formula & space group & case & functional & remark & result & experiment \\
\hline
Li₇Al & P-1 & - & r²SCAN & - & incompressibility 19 GPa & - \\
Ge₃SeTe₂ & P3m1 & - & DSH & - & calculated lowest direct band-gap energy E_dir 0.853 eV & - \\
Cs₅AuO₂Te & P4/mmm & +0.75% uniaxial strain along [001] & HSE06 & - & reflectance R at λ = 589 nm 10.60 %; refractive index n (λ = 589 nm) 1.966; extinction coefficient at 589 nm 0.000; refractive index n (λ = 193 nm) 1.472; extinction coefficient at 193 nm 0.562 & - \\
SnGe₃Se₃Te & Amm2 & - & PBEsol & without LO-TO splitting & ω_max(Γ) 186 1/cm & - \\
Ta₄Au & Fmmm & +1.6% biaxial strain in the (001) plane, other dimensions held & r²SCAN & - & average DOS within approximately ±0.2 eV of the Fermi level 0.907 states/eV per atom; energy difference ΔE with respect to the unstrained lattice 11.56 meV per atom; average in-plane stress (tensile positive) 6.446 GPa & - \\
SiC (silicon carbide) & P3m1 & - & PBEsol & - & G_Hill 165.7 GPa; aggregate Young's modulus Y (VRH) 393.7 GPa; elastic modulus C11 482.4 GPa; elastic modulus C12 102.4 GPa; elastic modulus C13 48.91 GPa & SiC (phase not stated): shear modulus = 169 GPa (296 K, listed among synthetic fibers); SiC (α, P63mc): Young's modulus = 400 GPa (ceramic, sintered) \\
Sc₂ZrPd & P4/mmm & - & MS0 & - & formation energy per atom -0.48 eV per atom & - \\
Ta₆V₂Au & Immm & - & PET-OMAD-S (machine-learned potential) & - & G_Hill 47.10 GPa; aggregate Young's modulus Y (VRH) 130.6 GPa; νH 0.386; longitudinal sound velocity vl (polycrystalline) 4.064 km s⁻¹; aggregate shear-wave velocity VS 1.751 km s⁻¹; Debye temperature from elastic constants 230.8 K & - \\
C₁₀H₁₄O₄Pt & P-1 & - & mBJ & doubtful & directional harmonic mean hole mass ⟨1/mh*⟩⁻¹ 2.992 m_0 & - \\
Ga₄B₃As₇ & R3m & - & HSE06 & - & formation energy per atom -0.10 eV per atom & - \\
CsRb3Cd4O2S4 & P1 & on the lattice of CsRb3Cd4O2Se4 & r²SCAN & - & average electron effective mass 0.27 m_0 & - \\
FeSn₂ (iron distannide) & I4/mcm & -2.4% biaxial strain in the (001) plane & r2SCAN+rVV10 & doubtful & energy difference ΔE with respect to the unstrained lattice 13.49 meV per atom; average in-plane stress (tensile positive) -5.037 GPa & - \\